Calculated properties

DFT-r2SCAN run on Al2 Ga3 P2 Sb3 (space group R3m), +1% biaxial strain in the (0001) plane finished: calculated electronic band gap = 0.58 eV
DFT-PBEsol run on Na2 P1 S4 Sc1 (space group P2/m) finished: electron effective mass m* = 0.27 m_e